Computed values

[vdW-DF2] MeSO3H adsorbed on bare θ-TaN(0001), ending in Ta, adsorbed without dissociation, 1.12/nm² (remark: the surface is metastable, as it has a lower form; at best metastable, as a reacted form is lower in r2SCAN+rVV10): shortest bond from adsorbate O to surface Ta = 2.22 Å